Simulation summary

| Compound | Functional | Relative volume increase over the lattice with all sodium extracted [%] | V_avg for 100% Na extraction [V] | avg. E_bind of Na in the lattice [eV/atom] | Energy of the fully Na-extracted structure relative to competing phases [meV per atom] | Average voltage for full Na extraction [V] |
|---|---|---|---|---|---|---|
| monoclinic MnNaO2 | r²SCAN+U | 30.6 | 2.84 | 2.84 | 52 | 2.84 |